Simulation summary

| Crystal | Space group | Functional | Anisotropy field μ0H_A (PBE) [T] | PBE magnetic hardness parameter | PBE upper limit on (BH)_max [kJ/m³] | PBE magnetic polarization μ_0M [T] |
|---|---|---|---|---|---|---|
| Mn2RuPd4Pt5 | Cmmm | DFT (PBE) | 8.1 | 2.27 | 122 | 0.78 |